Calculated properties

Crystal, System, Method, Germanium-73 quadrupole coupling constant (QCC) [MHz], Spin-up minus spin-down electron count in the atom's Voronoi cell [electrons]
hexagonal germanium(IV) oxide, "V_Ge–H_i pair, charge 0, spin 1/2, about C1 symmetry, nucleus: Ge with 4 O at 1.73 to 1.78 Å, 1.78 Å from the atom with the most spin", r2SCAN on HSE06 geometries, -8.92, -0.009